We ran PBEsol ΔSCF on r2SCAN+rVV10 geometries on a surface Al atom (bonded to 5 O; 4.1 Å below the adsorbate-free surface's top heavy atom) beside the adsorbed product of the step O-H* + SiH(NMe2)3 → O-SiH(NMe2)2* + HNMe2 on chlorinated α-Al₂O₃ (0001), terminal Cl at 5.1 nm⁻², bridging OH at 5.1 nm⁻² (coverage 0.73 per nm²) (remark: its lab check passed, but had no case like this; its calibration, in a metal, may not carry over; the product may have lower forms) and found that its Al 2p3/2 binding energy (referenced to the vacuum level of the adsorbate-free surface, calibrated to one measured line) is 81.09 eV.